Simulation summary

Crystal & Symmetry & System & Functional & V/N [A^3/atom] \\
\hline
zinc-blende GeSi & F-43m & - & DFT-r2SCAN & 21.3 \\
SrCuSb & P63/mmc & no spin & r2SCAN+rVV10 & 25.7 \\
NbIr2 & P4/mcc & - & r2SCAN+rVV10 & 15.9 \\
HgZnSe2 & Pna21 & - & r2SCAN+rVV10 & 25.4 \\
Gd3Ir & Pnma & - & r2SCAN+rVV10 & 27.4 \\
CsNaSr6Nb16O32 & Pm & - & DFT-r2SCAN & 13.9 \\
Zn2GaSbN4 & Pc & - & r2SCAN+rVV10 & 12.3 \\
Na3Ba4AgTe3SeF4 & Cm & - & r2SCAN+rVV10 & 25.6 \\